DFT results

- Br4 Cu2 K1 Li1 (I222, orthorhombic): r2SCAN calculated VBM–CBM gap 2.31 eV